DFT results

As at the Se position (site 3 of 3) in a sheet of In2Ga2Se3Te (16.7% As) was studied in HSE06+D3(BJ) (remark: doubtful), where its vacuum work function equals 5.48 eV.
the NbFeSb half-Heusler (110) surface (16.8 Å film) was studied in r²SCAN+rVV10 (remark: doubtful), where its vacuum work function equals 4.18 eV.
the TaNbAsP (010) surface [#44] (5.1 Å film) was studied in DFT (PBE), where its vacuum work function equals 4.46 eV.
Within HSE06 hybrid DFT, a (0001) film of Sb (about 15 Å thick, with As for the outermost Sb) (remark: doubtful: this k-mesh is coarse for a metal) is found to have a vacuum work function of 5.05 eV.
the CoPtGeSi (100) surface [#4] (8.9 Å film) was studied in DFT-LDA, where its vacuum work function equals 4.87 eV.
Within DFT (PBE), a (100) slab of hafnium zirconium titanium nitride (Hf3Zr2TiN6) [#12] (4.7 Å film) is found to have a vacuum work function of 3.25 eV.
Within DFT (PBE), a (100)-oriented slab of vanadium oxide (VO2) (about 11 Å thick, with S for the outermost O) is found to have a vacuum work function of 5.80 eV.
The (001) surface of CdSe [Fm-3m] (8.5 Å film) was studied in AM05, where its vacuum work function equals 4.88 eV.
Within rSCAN, a 2D form of ordered MoTe0.5Se1.5 (remark: doubtful) is found to have a vacuum work function of 4.86 eV.
Within PW91, the fluorite-type PtAl2 (110) surface [#225] (10.5 Å film) is found to have a vacuum work function of 4.52 eV.
Within DFT-LDA, a (110) slab of Ir-Pt compound Ir4Pt [#87] (4.3 Å film) is found to have a vacuum work function of 5.51 eV.
Within r2SCAN meta-GGA, the (100) surface of B19 WIr [Pmma] (8.9 Å film) is found to have a vacuum work function of 5.04 eV.
Within r2SCAN meta-GGA, a (100) slab of scandium indium aluminum nitride (Sc2In2AlN5) [#12] (4.6 Å film) is found to have a vacuum work function of 5.01 eV.
The (010) surface of HfTiSi2 [P21/m] (3.7 Å film) was studied in DFT (PBE), where its vacuum work function equals 4.16 eV.
Within r2SCAN meta-GGA, the (0001) surface of hcp Ni [P63/mmc] (6.0 Å film) is found to have a vacuum work function of 4.91 eV. When Ni (phase not stated) is measured, the work function is 5.22 eV (one particular crystal face).
A 2D form of Sb8PTe11 was studied in HSE06 hybrid DFT (remark: doubtful), where its vacuum work function equals 5.28 eV.